DFT results

Task: estimate the PET-OMat-S (machine-learned potential) result for HfN4TiZn2 in P2/m.
Answer: formation energy -0.85 eV per atom

Q: What does hybrid DFT (HSE06) give for C6MoNbW4 in P-6m2 (remark: doubtful: it includes the strain energy of another functional's geometry)?
A: The formation energy is -0.20 eV per atom.